First-principles data

r2SCAN run on Ge–a-Zn₀.₉Hf₀.₁O₀.₈N₀.₂ interface (remark: a learned potential made the glass; this method failed its lab check) finished: gate dielectric density = 5.757 g/cc, optical permittivity of the dielectric = 4.603
r2SCAN+rVV10 with HSE06 band edges run on Rb₂O (100) with a LaNbO₄ (110) overlayer finished: ΔEv (LaNbO₄ relative to Rb₂O) = -1.49 eV, ΔEc (LaNbO₄ relative to Rb₂O) = 1.02 eV
r2SCAN+rVV10 run on CdSnP₂ (110)/AgInS₂ (110) finished: separation work = 1.40 J/m^2, shortest interatomic distance across the interface = 2.44 Å, interface dipole energy = -0.29 eV
r2SCAN+rVV10 run on SrRuO₃ (010)/Ga₂AsP (001) [zincblende (100)] (remark: this method failed a lab check: work of separation) finished: separation work = 2.14 J/m^2
r2SCAN+rVV10 with HSE06 band edges run on Pnma SrZrO3(010) on Fd-3m Ge(100) (remark: this method missed its lab check) finished: ΔEv (SrZrO₃ relative to Ge) = -3.36 eV, ΔEc (SrZrO₃ relative to Ge) = 1.27 eV
r2SCAN+rVV10 with HSE06 band edges run on Nb₃Au (110)/SiC (110) (F4̄3m) stack (remark: this method failed a lab check: a barrier's change between two metals on one substrate) finished: n-type SBH = 0.62 eV, p-type SBH = 1.60 eV
r2SCAN+rVV10 run on Pm-3m TiRu(100) on Fm-3m ScN(100) finished: shortest interatomic distance across the interface = 1.99 Å, interface dipole potential = 0.71 eV
r2SCAN with HSE06 band edges run on ZrNi/InAlP₂ (001) interface (remark: this method failed its lab check) finished: n-type SBH = 1.04 eV, p-type SBH = 1.19 eV
r2SCAN+rVV10 with HSE06 band edges run on Pnnm CuSe2(010) on P63mc ZnO(11-20) (remark: this method failed a lab check: a barrier's change between two metals on one substrate) finished: n-type SBH = 1.10 eV, p-type SBH = 1.42 eV
a dielectric-dependent hybrid+SOC run on CaHfO₃/Ag₀.₅K₀.₅TaO₃, (001) orientation, at the in-plane lattice constant of CaHfO₃ finished: ΔEv (CaHfO3 relative to Ag0.5K0.5TaO3) = -0.556 eV, computed band gap of CaHfO₃ = 6.698 eV, computed band gap of Ag0.5K0.5TaO3 = 3.577 eV
HSE06 run on Ga_Si at the A-type NiSi₂/Si(111) interface, sheet concentration of 1.95×10¹⁴ atoms/cm² (remark: an idealized interface; the same calculation in r2SCAN failed its lab check) finished: E(impurity at interface) − E(impurity in bulk Si) = -0.92 eV, segregation energy from bulk NiSi₂ = 0.50 eV, energy to move the dopant from the silicon interior to the NiSi₂ interior = -1.42 eV, ΔΦBn (doped − undoped) = 0.10 eV
r2SCAN+rVV10 with HSE06 band edges run on LaTaO₄ (100) with a La₂Si₂O₇ (011) overlayer finished: ΔEv (La₂Si₂O₇ relative to LaTaO₄) = -0.33 eV, ΔEc (La₂Si₂O₇ relative to LaTaO₄) = 1.62 eV
r2SCAN+rVV10 run on interface between Tl (0001) and ZnO (101̄0) (wurtzite structure) (remark: this method failed a lab check: a work of adhesion's change between two substrates) finished: ideal work of separation (W_sep) = 0.79 J/m^2, min(W_sep, 2γ_metal) = 0.79 J/m^2
r2SCAN+rVV10 run on P21/c LaTaO4(100) on P42/mnm CoF2(100) finished: separation work = 0.99 J/m^2, shortest interatomic distance across the interface = 1.95 Å, interface dipole potential = -0.88 eV
r2SCAN with HSE06 band edges run on C49-TiSi2 on Si(111), with segregated F (remark: this method failed its lab check) finished: n-type SBH = 0.37 eV, p-type SBH = 0.75 eV
r2SCAN+rVV10 run on YbSi₂ (101̄1)/K₂PtS₂ (011) finished: shortest interatomic distance across the interface = 3.08 Å, interface dipole potential = 1.67 eV